When nitrogen diffusion along the coincidence-site-lattice interface between iridium (111) and titanium-terminated TiN(111) (lattices matched 16:13 by surface cells, in-plane rotation 13.9°, TiN lattice strained to fit by 0.8% and 0.8%) is calculated with RPBE (remark: the same calculation in r2SCAN missed its lab check; an idealized interface), the activation energy for diffusion along [-101] (including any defect formation energy) is 1.83 eV, the activation energy for diffusion along [1-21] (including any defect formation energy) is 1.83 eV, the activation energy in the easiest direction minus the bulk value is -0.18 eV and the Q_gb,min − Q_bulk + E_seg is -2.60 eV. We ran HISS on oxygen-vacancy–hydrogen complex near the interface of an amorphous La₂O₃ film on amorphous SiO₂ (3.1 Å into the a-La₂O₃ from interface 1) (remark: one site in one model; a metastable level in HSE06; the glass itself may hold the carrier; the passivant doesn't stay bonded at the defect; includes a wider rearrangement of the stack; its depth differs with its charge; the same calculation in HSE06 missed its lab check) and found that its (+3/+2) charge transition level above the VBM of amorphous La₂O₃ is 4.39 eV.